First-principles data

r2SCAN+rVV10 predicts that BaLaNO [R3m] (-2.4% biaxial strain in the (0001) plane) has a calculated band gap of 1.0 eV.
PBEsol gives a sheet of Sn2GeSe6 an electron affinity of 5.4 eV.
PET-OMat-S (machine-learned potential) gives MnAu5 [Amm2] (remark: not the ground state) a shear modulus (Hill average) of 21.48 GPa, a Young's modulus (Hill average) of 60.86 GPa, a Poisson's ratio (Hill average) of 0.417, a longitudinal speed of sound in a polycrystal of 3.037 km/s, a transverse speed of sound in a polycrystal of 1.146 km/s and an elastic Debye temperature of 148.8 K.
rVV10 predicts that NpH2 [Fm-3m] (+2.4% biaxial strain in the (001) plane) (remark: not the ground state) has a magnetic moment of 1.3 μB per atom.
GFN1-xTB (tight binding) gives In3GaN3Sb [P3m1] (ε_[0001] = +0.5%, uniaxial) (remark: doubtful: this method may have relaxed the cell to another structure than the given one) an energy relative to the unstrained cell of 0.241 meV/atom and a uniaxial stress, positive in tension of 0.733 GPa.
PBEsol gives Mg3NbO4 [Cmmm] a volume of 10 Å³ per atom.
HSE06+D3(BJ) gives A7 P [R-3m] (-3% biaxial strain in (0001), no Poisson relaxation) a density of states within about 0.2 eV of the Fermi level of 0.161 states/eV per atom and a mean Fermi velocity of 8.094 10⁵ m/s.
r2SCAN gives ordered Ba1.5Sr0.5GeO3 [P-3m1] ((10-10)-plane biaxial strain: -2%) a hole mass (harmonic mean over directions) of 1.145 m_e, an energy relative to the unstrained cell of 4.769 meV/atom and a mean in-plane stress, positive in tension of -2.114 GPa.